Simulation summary

Heusler FeCo2Ge in Fm-3m; PBEsol+DMFT; long-time d-shell moment in the paramagnet (maximum over sites) 2.573 μB; largest instantaneous d-shell moment m_inst 2.760 μB
La3CrAlS7 in P63, neutral La vacancy, 24-atom cell; PBEsol+DMFT; long-time d-shell moment in the paramagnet (maximum over sites) 3.057 μB; largest instantaneous d-shell moment m_inst 3.294 μB
CuCo3Nb2 in R-3m, Co_Nb^{×} center, cell size N_atoms = 24; PBEsol+DMFT; long-time d-shell moment in the paramagnet (maximum over sites) 0.825 μB; largest instantaneous d-shell moment m_inst 1.769 μB
Al4Pd2Fe in R-3m; PBEsol+DMFT; long-time d-shell moment in the paramagnet (maximum over sites) 0.411 μB; largest instantaneous d-shell moment m_inst 1.725 μB; quasiparticle mass renormalization 1.368
LaYFe2CGe2 in Cm; PBEsol+DMFT; long-time d-shell moment in the paramagnet (maximum over sites) 0.209 μB; largest instantaneous d-shell moment m_inst 1.755 μB; quasiparticle mass renormalization 1.237
Ba2RuFeO6 in Fm-3m, Os substituting for Fe, 1 in 4; PBEsol+DMFT (remark: not the ground state); long-time d-shell moment in the paramagnet (maximum over sites) 4.574 μB; largest instantaneous d-shell moment m_inst 4.617 μB
Al2Co2Ir2MnTi in P-4m2, Ti_Al^{×} center (site 2 of 2), cell size N_atoms = 32; PBEsol+DMFT; long-time d-shell moment in the paramagnet (maximum over sites) 3.550 μB; largest instantaneous d-shell moment m_inst 3.715 μB
Ni7Cr in Fm-3m; PBEsol+DMFT; long-time d-shell moment in the paramagnet (maximum over sites) 2.775 μB; largest instantaneous d-shell moment m_inst 3.246 μB
TaPd in P4/nmm; PBEsol+DMFT; long-time d-shell moment in the paramagnet (maximum over sites) 0.018 μB; largest instantaneous d-shell moment m_inst 0.820 μB; quasiparticle mass renormalization 1.008
Ni8PtCoFe2 in P2/m, Zn_Fe center, substituted fraction x = 1/4; PBEsol+DMFT; long-time d-shell moment in the paramagnet (maximum over sites) 2.462 μB; largest instantaneous d-shell moment m_inst 2.711 μB
GaCo3(100) surface in I4/mmm, film thickness 3.6 Å; PBEsol+DMFT; long-time d-shell moment in the paramagnet (maximum over sites) 1.632 μB; largest instantaneous d-shell moment m_inst 1.871 μB
RhTa, (001) slab, t_film ≈ 11 Å, surface ∥ parent {0001}_hex, Cu replacing the outermost Rh; PBEsol+DMFT; long-time d-shell moment in the paramagnet (maximum over sites) 0.053 μB; largest instantaneous d-shell moment m_inst 1.263 μB; quasiparticle mass renormalization 1.016